First-principles data

amorphous InGaZnO4 with a low mass density of 5.53 g cm⁻³, O atom (bonded to 2 In, 1 Ga and 1 Zn at 1.93 to 2.34 Å), pristine, quenched model 7; HSE06 on r2SCAN geometries (remark: such values missed their lab check; a learned potential made the glass); nuclear quadrupole coupling constant C_Q of ¹⁷O: 1.35 MHz